We ran GGA-PBE on HfV$_3$N$_4$ in No. 65 (keeping the HfTi$_3$N$_4$ lattice) (remark: doubtful) and found that its mean distance to the closest neighbouring atom is 2.149 Å and its V-site bond length averaged over the 6 nearest neighbours is 2.155 Å. We ran GGA-PBE on InNbCGe in No. 160 (keeping the GaNbCGe lattice) and found that its mean distance to the closest neighbouring atom is 2.179 Å and its avg. 1NN shell distance (In site) is 2.118 Å. We ran PBE+D3(BJ) on VWSe$_4$ in No. 187 (keeping the TaWSe$_4$ lattice) and found that its mean distance to the closest neighbouring atom is 2.526 Å and its V-site bond length averaged over the 6 nearest neighbours is 2.501 Å. We ran GGA-PBE on a nanosheet of MoS$_2$ (under an in-plane biaxial strain of -1%) and found that its mean distance to the closest neighbouring atom is 2.413 Å, its distance between the outermost atomic planes is 3.482 Å, its minimum first-shell distance around Mo is 2.386 Å and its longest center-to-vertex distance in the Mo coordination polyhedron is 2.753 Å. When Mo$_2$NbN$_3$ in No. 174 (+1.5% [0001] uniaxial strain, lateral dimensions fixed) is calculated with r²SCAN, the mean distance to the closest neighbouring atom is 2.040 Å, the minimum first-shell distance around N is 1.975 Å and the longest center-to-vertex distance in the N coordination polyhedron is 2.177 Å. We ran GGA-PBEsol on SiGe in P-6m2 (+2% uniaxial strain along [11-20], other dimensions held) and found that its mean distance to the closest neighbouring atom is 2.387 Å, its minimum first-shell distance around Si is 2.370 Å and its longest center-to-vertex distance in the Si coordination polyhedron is 2.417 Å. We ran GGA-PBEsol on GaAlAsSb in R3m (+3% biaxial strain in the (0001) plane, other dimensions held) and found that its mean distance to the closest neighbouring atom is 2.551 Å, its minimum first-shell distance around Al is 2.583 Å and its longest center-to-vertex distance in the Al coordination polyhedron is 2.696 Å. When a nanosheet of WSe$_2$ (under an in-plane biaxial strain of +2%) is calculated with GGA-PBEsol, the mean distance to the closest neighbouring atom is 2.537 Å, the distance between the outermost atomic planes is 3.301 Å, the minimum first-shell distance around W is 2.537 Å and the longest center-to-vertex distance in the W coordination polyhedron is 2.537 Å. When Hf$_3$Si$_3$N$_8$ in No. 146 (applied [0001]–[1$\bar{1}$00] shear of +1.12%) is calculated with GGA-PBEsol, the mean distance to the closest neighbouring atom is 1.803 Å, the minimum first-shell distance around Hf is 1.964 Å and the longest center-to-vertex distance in the Hf coordination polyhedron is 2.201 Å. We ran r²SCAN on ThCr$_2$B$_6$ in No. 71 (-3% [001] uniaxial strain, lateral dimensions fixed) and found that its mean distance to the closest neighbouring atom is 1.922 Å, its minimum first-shell distance around Th is 2.818 Å and its longest center-to-vertex distance in the Th coordination polyhedron is 3.510 Å. When a nanosheet of VNi$_3$Te$_8$ (under an in-plane biaxial strain of +1.5%) is calculated with GGA-PBEsol, the mean distance to the closest neighbouring atom is 2.553 Å, the distance between the outermost atomic planes is 3.271 Å, the minimum first-shell distance around Ni is 2.520 Å and the longest center-to-vertex distance in the Ni coordination polyhedron is 2.581 Å. When ordered Ba$_{0.5}$Ca$_{0.5}$NbO$_3$ in No. 123 (keeping the SrCaNb$_2$O$_6$ lattice) is calculated with GGA-PBEsol, the mean distance to the closest neighbouring atom is 2.151 Å and the Ba-site bond length averaged over the 12 nearest neighbours is 2.867 Å. We ran GGA-PBEsol on ordered Ti$_{0.5}$Zr$_{0.5}$SiO$_4$ in No. 119 (keeping the HfZrSi$_2$O$_8$ lattice) and found that its mean distance to the closest neighbouring atom is 1.724 Å and its Ti-site bond length averaged over the 8 nearest neighbours is 2.150 Å. We ran GGA-PBEsol on Ba3Au2 in R-3 (+2% biaxial strain in the (0001) plane, other dimensions held) and found that its mean distance to the closest neighbouring atom is 3.282 Å, its minimum first-shell distance around Au is 3.166 Å and its longest center-to-vertex distance in the Au coordination polyhedron is 3.978 Å. We ran GGA-PBEsol on LaMn2Li3 in P6/mmm (+2.4% uniaxial strain along [1-100], other dimensions held) and found that its mean distance to the closest neighbouring atom is 2.754 Å, its minimum first-shell distance around La is 3.021 Å and its longest center-to-vertex distance in the La coordination polyhedron is 3.021 Å. When ordered Hf$_{0.5}$Zr$_{0.25}$Ti$_{0.25}$S$_2$ in No. 10 (applied [010]–[001] shear of +1.12%) is calculated with PBE+D3(BJ), the mean distance to the closest neighbouring atom is 2.497 Å, the minimum first-shell distance around S is 2.447 Å and the longest center-to-vertex distance in the S coordination polyhedron is 2.544 Å.